Calculated properties

diffusion of the pair of substitutional S and a vacancy on Rh sites along the Σ3 (112)[1-10] symmetric tilt grain boundary in CsCl-type RhAl by PBEsol (remark: not checked against measurements) => energy change on moving the defect from bulk RhAl to the boundary (negative if energetically favourable) -1.71 eV